We ran optB88-vdW//rev-vdW-DF2 on the surface reaction SiClCH3(ad) → CH3(ad) + SiCl(ad) on Si-terminated MoSi2(10-11) (hexagonal phase) (remark: not checked against measurements) and found that its reaction energy at infinite separation of the adsorbed species is -0.04 eV.